rhombohedral Mg2YSbO6 (R3) was studied in LAK, where its computed smallest direct gap equals 4.624 eV.
Within HISS, triclinic C34H44 (P-1) (at 1.5 GPa) is found to have a computed smallest direct gap of 2.249 eV.
vacancy-ordered double perovskite Rb2SeBr6 (Fm-3m) (+2.4% uniaxial strain along [111], other dimensions held) was studied in hybrid DFT (HSE06), where its computed smallest direct gap equals 2.933 eV, its hole mass (harmonic mean over directions) equals 1.969 m_e, its energy relative to the unstrained cell equals 0.849 meV/atom and its uniaxial stress, positive in tension equals 0.371 GPa.
Within hybrid DFT (HSE06), tetragonal Ba3In2O6 (I4/mmm) (+1.5% uniaxial strain along [100]) is found to have a computed smallest direct gap of 2.789 eV.
Within DFT (r2SCAN), monoclinic Cd3S2Te (Cm) (+4.5% biaxial strain in the (001) plane, other dimensions held) is found to have a computed smallest direct gap of 0.822 eV.
rhombohedral Ca2AuO2I (R-3m) (-0.75% biaxial strain in the (10-10) plane) was studied in DFT (LDA), where its computed smallest direct gap equals 2.527 eV.
Within PBEsol0, rhombohedral ordered Ba0.5Sr0.5SnF6 (R-3m) is found to have a computed smallest direct gap of 7.982 eV.
Within HSE06+D3(BJ), trigonal Ca2TeCl2 (P-3m1) is found to have a computed smallest direct gap of 4.163 eV.
Pb5S2SeTe2 (I4mm) (+1% biaxial strain in the (110) plane) was studied in hybrid DFT (HSE06), where its computed smallest direct gap equals 1.110 eV.
C12H4F4Cl2O2 (P-1) was studied in DD-RSH-CAM, where its computed smallest direct gap equals 4.683 eV.
cubic Cs2LiIrO6 (Fm-3m) was studied in DFT (LDA), where its computed smallest direct gap equals 0.475 eV.
Within HSE06+D3, monoclinic Si2H4O2SSe (Pc) (at 3 GPa) is found to have a computed smallest direct gap of 4.625 eV and a hole mass (harmonic mean over directions) of 2.110 m_e.